First-principles data

According to PBE0-1/3, Hf4TeSe3H4I4 in No. 160 (remark: doubtful: it includes the strain energy of another functional's geometry) has a mixing enthalpy with respect to R3m HfTeHI and R3m HfSeHI of 1.209 meV/atom.